Formula	Space group	System	Method	Result	expt.
Hf3VS8	P-3m1	-2% biaxial strain in the (0001) plane	rVV10	lattice constant a 3.526 Å; lattice constant c 23.38 Å; density 5.560 g/cm³; mean distance to the nearest neighbour 2.514 Å; shortest distance from Hf to its first shell of neighbours 2.539 Å; longest distance from Hf to its first shell of neighbours 2.539 Å	-
Cd3ZnTe2Se2	Pm	-1.5% biaxial strain in the (001) plane	DFT (PBEsol)	lattice constant a 7.013 Å; lattice constant b 4.287 Å; lattice constant c 7.687 Å; density 5.861 g/cm³; mean distance to the nearest neighbour 2.573 Å; shortest distance from Se to its first shell of neighbours 2.432 Å	-
Mg2BiVO6	Cmcm	-	PBE+U	lattice constant a 8.007 Å; lattice constant b 12.55 Å; lattice constant c 5.517 Å	-
Ti2N2O	Cmc21	-	DFT (PBE)	lattice constant a 10.09 Å; lattice constant b 6.052 Å; lattice constant c 5.466 Å; density 2.780 g/cm³; mean distance to the nearest neighbour 1.859 Å; shortest distance from N to its first shell of neighbours 1.908 Å	-
CrNbO4	I-4m2	-	r2SCAN meta-GGA	lattice constant a 3.899 Å; lattice constant c 9.467 Å; density 4.820 g/cm³; mean distance to the nearest neighbour 1.979 Å; shortest distance from O to its first shell of neighbours 1.973 Å; longest distance from O to its first shell of neighbours 2.003 Å	-
ZrCrCo2	P63mc	-	DFT (PBE)	lattice constant a 4.832 Å; lattice constant c 16.20 Å	-
WTe2	-	2D sheet	DFT-LDA	lattice constant a 3.477 Å; mean distance to the nearest neighbour 2.702 Å; height between the outermost atoms 3.615 Å	-
ordered W0.5Mo0.5S2	P-6m2	uniaxial [11-20] strain of -1%	PBE+D3(BJ)	lattice constant a 3.148 Å; lattice constant c 12.12 Å; density 6.556 g/cm³; mean distance to the nearest neighbour 2.398 Å; shortest distance from W to its first shell of neighbours 2.402 Å; longest distance from W to its first shell of neighbours 2.410 Å	-
NaLaZr2O6	P4/mmm	P = 12 GPa	DFT (PBE)	lattice constant a 4.011 Å; lattice constant c 8.228 Å; density 5.523 g/cm³; mean distance to the nearest neighbour 2.178 Å	-
InGa2Al3N6	Cm	-	DFT (PBE)	lattice constant a 11.92 Å; lattice constant b 3.221 Å; lattice constant c 7.659 Å; density 4.900 g/cm³; mean distance to the nearest neighbour 1.929 Å; β of the conventional cell 105.0 °	-
ordered Sn0.125Ge0.125Si0.75	P3m1	-	DFT (PBE)	lattice constant a 3.971 Å; lattice constant c 13.18 Å; density 3.321 g/cm³; mean distance to the nearest neighbour 2.409 Å	-
tetragonal Ruddlesden-Popper Sr3Hf2O7	I4/mmm	-	r2SCAN meta-GGA	lattice constant a 4.095 Å; lattice constant c 20.90 Å; density 6.933 g/cm³; mean distance to the nearest neighbour 2.184 Å; shortest distance from Hf to its first shell of neighbours 2.048 Å; longest distance from Hf to its first shell of neighbours 2.075 Å	-
CdPbAs2	P-4m2	P = 8 GPa	DFT (PBE)	lattice constant a 4.280 Å; lattice constant c 5.934 Å; density 7.173 g/cm³; mean distance to the nearest neighbour 2.578 Å; shortest distance from As to its first shell of neighbours 2.550 Å; longest distance from As to its first shell of neighbours 2.660 Å	-
TaNbO5	Pmc21	-	DFT (PBEsol)	lattice constant a 3.558 Å; lattice constant b 11.98 Å; lattice constant c 5.680 Å; density 4.853 g/cm³; mean distance to the nearest neighbour 1.855 Å	-
InTe	P63/mmc	-2.4% biaxial strain in the (0001) plane	PBE+D3(BJ)	lattice constant a 4.206 Å; lattice constant c 17.78 Å; density 5.910 g/cm³; mean distance to the nearest neighbour 2.807 Å; shortest distance from In to its first shell of neighbours 2.778 Å; longest distance from In to its first shell of neighbours 2.836 Å	unstrained InTe (tetragonal, I4/mcm): density = 6.29 g/cm³
ZrVN2	P-3m1	(0001) in-plane biaxial strain of -1.5%	DFT (PBEsol)	lattice constant a 2.892 Å; lattice constant c 5.564 Å; density 7.009 g/cm³; mean distance to the nearest neighbour 2.122 Å; shortest distance from V to its first shell of neighbours 2.066 Å; longest distance from V to its first shell of neighbours 2.066 Å	-
cubic PbTiO3	-	starting from the Pm-3m structure	DFT (PBEsol)	lattice constant a 3.920 Å; density 8.355 g/cm³; mean distance to the nearest neighbour 2.122 Å; shortest distance from Pb to another atom 2.772 Å	a = 3.96 Å (cubic perovskite); PbTiO3 (macedonite, tetragonal perovskite, P4mm): density = 7.82 g/cm³
MoReSe4	P-6m2	-	rev-vdW-DF2	lattice constant a 3.300 Å; lattice constant c 12.87 Å; density 8.181 g/cm³; mean distance to the nearest neighbour 2.537 Å	-
wurtzite InN	P63mc	(0001) in-plane biaxial strain of +1%	DFT (PBEsol)	lattice constant a 3.574 Å; lattice constant c 5.670 Å; density 6.821 g/cm³; mean distance to the nearest neighbour 2.168 Å; shortest distance from N to its first shell of neighbours 2.168 Å; longest distance from N to its first shell of neighbours 2.171 Å	unstrained InN (P63mc): density = 6.81 g/cm³ (298 K); unstrained InN (hexagonal, P63mc): a = 3.533, c = 5.693 Å
ordered Mg0.5Zn0.5WO4	P2	uniaxial [001] strain of +1%	DFT (PBEsol)	lattice constant a 4.668 Å; lattice constant b 5.681 Å; lattice constant c 4.979 Å; density 7.362 g/cm³; mean distance to the nearest neighbour 1.883 Å; shortest distance from Mg to its first shell of neighbours 2.069 Å	-
TiTaNbN3	Imm2	uniaxial [010] strain of +0.5%	r2SCAN meta-GGA	lattice constant a 3.058 Å; lattice constant b 4.366 Å; lattice constant c 9.325 Å; density 9.702 g/cm³; mean distance to the nearest neighbour 2.140 Å; shortest distance from Ti to its first shell of neighbours 2.075 Å	-
LiVO2	R-3m	-3% uniaxial strain along [0001]	DFT (PBEsol)	lattice constant a 2.781 Å; lattice constant c 14.44 Å; density 4.628 g/cm³; mean distance to the nearest neighbour 1.998 Å; shortest distance from V to its first shell of neighbours 1.989 Å; longest distance from V to its first shell of neighbours 1.989 Å	unstrained LiVO2 (R-3m): density = 4.4 g/cm³; unstrained LiVO2 (α-NaFeO2 type, R-3m): a = 2.84, c = 14.7 Å
ZrNbN2	P4/mmm	-2.4% biaxial strain in the (110) plane	DFT (PBE)	lattice constant a 3.164 Å; lattice constant c 4.407 Å; density 7.991 g/cm³; mean distance to the nearest neighbour 2.197 Å; shortest distance from N to its first shell of neighbours 2.197 Å; longest distance from N to its first shell of neighbours 2.276 Å	-
HfTaNb2N4	P2/m	P = 2.5 GPa	DFT-LDA	lattice constant a 5.346 Å; lattice constant b 3.100 Å; lattice constant c 5.348 Å; density 11.96 g/cm³; mean distance to the nearest neighbour 2.171 Å; shortest distance from N to its first shell of neighbours 2.157 Å	-